Computed values

[DFT-LDA] Mg5In in P-62m (remark: doubtful): DOS near EF (about ±0.2 eV) = 0.415 states/eV per atom
[GGA-PBEsol] orthorhombic PdPtCo2 in Pmmm, No. 47, +0.75% biaxial strain in the (001) plane: DOS near EF (about ±0.2 eV) = 1.170 states/eV per atom, average band velocity magnitude at EF = 3.114 10⁵ m/s, spin polarization P close to the Fermi level = -68.13 %, highest spin magnetic moment among all atomic sites = 1.850 Bohr magnetons, mean in-plane stress (negative in compression) = 3.321 GPa
[GGA-PBEsol] orthorhombic NiCoB in Ima2, No. 46: DOS near EF (about ±0.2 eV) = 1.001 states/eV per atom, spin polarization P close to the Fermi level = -26.19 %, highest spin magnetic moment among all atomic sites = 0.274 Bohr magnetons
[DFT-LDA] NaZn2Ge2 in I4/mmm, -2% uniaxial strain along [001]: DOS near EF (about ±0.2 eV) = 0.189 states/eV per atom, E(ε) − E(0) = 3.366 meV/atom, uniaxial stress σ (positive in tension) = -2.686 GPa
[WC] delta-niobium mononitride: DOS near EF (about ±0.2 eV) = 0.444 states/eV per atom, average band velocity magnitude at EF = 8.842 10⁵ m/s
[GGA-PBEsol] Hg2AsI in R3m, +0.8% biaxial strain in the (0001) plane: DOS near EF (about ±0.2 eV) = 0.089 states/eV per atom, E(ε) − E(0) = 1.108 meV/atom, mean in-plane stress (negative in compression) = 0.673 GPa
[r²SCAN] La2Mn3AuSi4 in P-4m2: DOS near EF (about ±0.2 eV) = 0.385 states/eV per atom, spin polarization P close to the Fermi level = 4.03 %, highest spin magnetic moment among all atomic sites = 3.497 Bohr magnetons
[PBE+SOC] rock-salt hafnium monocarbide in Fm-3m, No. 225: DOS near EF (about ±0.2 eV) = 0.134 states/eV per atom
[GFN1-xTB (tight binding)] WNbS4, two-dimensional (2D) nanosheet, +2.4% biaxial strain in its plane: DOS near EF (about ±0.2 eV) = 0.898 states/eV per atom, E(ε) − E(0) = 11.28 meV/atom, mean normal membrane stress (tension positive) = 2.157 N/m
[DFT-LDA] tetragonal dihafnium nitride (Hf2N) in P42/mnm, No. 136, on the lattice of Ti2N (remark: doubtful: the average over energy may be far from the value at the Fermi level itself, and can even change the other way): DOS near EF (about ±0.2 eV) = 0.450 states/eV per atom
[GGA-PBE] rhombohedral RuSnAs2 in R3m, No. 160, at 2 GPa: DOS near EF (about ±0.2 eV) = 0.623 states/eV per atom, average band velocity magnitude at EF = 4.610 10⁵ m/s
[PW91] 4H hexagonal elemental silver, +4.5% shear strain between [1-100] and [0001]: DOS near EF (about ±0.2 eV) = 0.274 states/eV per atom, average band velocity magnitude at EF = 13.16 10⁵ m/s
[GGA-PBE] HfTiW2Si4 in Pmm2: DOS near EF (about ±0.2 eV) = 0.450 states/eV per atom
[optB88-vdW] tetragonal Li2Ag2PF in P4mm, No. 99, at 10 GPa: DOS near EF (about ±0.2 eV) = 0.323 states/eV per atom
[vdW-DF2] NbSeTe in P-6m2: DOS near EF (about ±0.2 eV) = 1.200 states/eV per atom, arithmetic mean of the Voigt and Reuss shear moduli = 14.81 GPa, VRH Young's modulus = 38.58 GPa, elastic stiffness coefficient c11 = 94.47 GPa, elastic stiffness coefficient c12 = 37.54 GPa, elastic stiffness coefficient c13 = 11.15 GPa
[GGA-PBEsol] BaCaPd4P4 in I4/mmm: DOS near EF (about ±0.2 eV) = 0.324 states/eV per atom
[GGA-PBEsol] Cr2CN in P4/mmm, at 8 GPa: DOS near EF (about ±0.2 eV) = 0.801 states/eV per atom, average band velocity magnitude at EF = 2.572 10⁵ m/s, spin polarization P close to the Fermi level = 30.16 %, highest spin magnetic moment among all atomic sites = 1.683 Bohr magnetons
[DFT-LDA] AuGaS2 in P3m1: DOS near EF (about ±0.2 eV) = 0.153 states/eV per atom, average band velocity magnitude at EF = 2.481 10⁵ m/s
[AM05] PdZnAl4 in I422: DOS near EF (about ±0.2 eV) = 0.361 states/eV per atom
[SCAN] PtCoB2 in P21/m: DOS near EF (about ±0.2 eV) = 0.494 states/eV per atom
[GGA-PBE] tetragonal VTi2Hf2N5 in I4/mmm, No. 139, +2% biaxial strain in the (001) plane: DOS near EF (about ±0.2 eV) = 0.544 states/eV per atom, E(ε) − E(0) = 15.10 meV/atom, mean in-plane stress (negative in compression) = 11.23 GPa
[r²SCAN+rVV10] trigonal Ta6CN2 in P312, No. 149, +1.6% biaxial strain in the (10-10) plane, other dimensions held: DOS near EF (about ±0.2 eV) = 0.296 states/eV per atom
[GFN1-xTB (tight binding)] hexagonal ordered Si0.5Ge0.5 in P63/mmc, No. 194: DOS near EF (about ±0.2 eV) = 0.460 states/eV per atom, average band velocity magnitude at EF = 6.460 10⁵ m/s, arithmetic mean of the Voigt and Reuss shear moduli = 35.19 GPa, VRH Young's modulus = 94.94 GPa, energy difference ΔE with respect to the wurtzite phase = 354.8 meV/atom, Poisson's ratio (Voigt–Reuss–Hill average) = 0.349
[SCAN] Al3Ag in Pm-3m, on the lattice of Pt3Ag: DOS near EF (about ±0.2 eV) = 0.337 states/eV per atom, average band velocity magnitude at EF = 12.75 10⁵ m/s
[GGA-PBEsol] NbMo in R-3m: DOS near EF (about ±0.2 eV) = 0.899 states/eV per atom
[GGA-PBE] orthorhombic CoMnLa in Imma, No. 74, -1.5% biaxial strain in the (001) plane: DOS near EF (about ±0.2 eV) = 0.888 states/eV per atom, spin polarization P close to the Fermi level = -9.78 %, highest spin magnetic moment among all atomic sites = 2.782 Bohr magnetons, E(ε) − E(0) = 2.273 meV/atom, mean in-plane stress (negative in compression) = -1.317 GPa
[PBE+D3+SOC] ZnSiN2 in P-6m2: DOS near EF (about ±0.2 eV) = 0.275 states/eV per atom, average band velocity magnitude at EF = 5.014 10⁵ m/s
[r²SCAN] cubic PbZnNi2 in Fm-3m, No. 225, on the lattice of Ni2ZnGe: DOS near EF (about ±0.2 eV) = 0.352 states/eV per atom, average band velocity magnitude at EF = 8.709 10⁵ m/s, highest spin magnetic moment among all atomic sites = 0.000 Bohr magnetons
[GGA-PBE] rhombohedral TaHfC2 in R-3m, No. 166, on the lattice of HfZrC2: DOS near EF (about ±0.2 eV) = 0.307 states/eV per atom, average band velocity magnitude at EF = 6.927 10⁵ m/s
[LAK] tetragonal NbZrSr2O6 in P4/mmm, No. 123, at 16 GPa: DOS near EF (about ±0.2 eV) = 0.208 states/eV per atom
[GGA-PBE] monoclinic MoW2Ta2N5 in C2, No. 5, at 8 GPa: DOS near EF (about ±0.2 eV) = 0.399 states/eV per atom
[GGA-PBE] rhombohedral ordered In0.5Ga0.5As in R-3m, No. 166, +1.6% biaxial strain in the (0001) plane: DOS near EF (about ±0.2 eV) = 0.557 states/eV per atom, average band velocity magnitude at EF = 7.648 10⁵ m/s, E(ε) − E(0) = 1.997 meV/atom, mean in-plane stress (negative in compression) = 1.198 GPa